Sn_Ga with added F near the a-HfO2/a-InGaZnO4 interface, d_int = 6.2 Å (in a-InGaZnO4, from interface #1)
functional: HISS
remark: one site in one model; not checked against measurements
reaction energy of passivation with F2 as the atomic reservoir, E_F at midgap of amorphous InGaZnO4 (negative if exothermic): -1.51 eV
defect passivation energy using HF precursor, 1/2 H2 released, mid-gap Fermi level of amorphous InGaZnO4 (negative = energy released): 1.53 eV

oxygen vacancy with an added fluorine atom near the interface of Al2O3 deposited on In0.5Ga0.5As(110), interface 1: top In0.5Ga0.5As(110) face/a-Al2O3, site 0.3 Å into the Al2O3
functional: DFT-HSE06
remark: one site in one model; includes a wider rearrangement of the stack; not checked against measurements
ΔE(passivation) with F2 molecules as the source or sink of atoms, for ε_F at midgap in In0.5Ga0.5As (negative values exothermic): -3.47 eV
passivation energy using HF, liberating 1/2 H2, negative when exothermic, with E_F at gap centre of In0.5Ga0.5As: -0.57 eV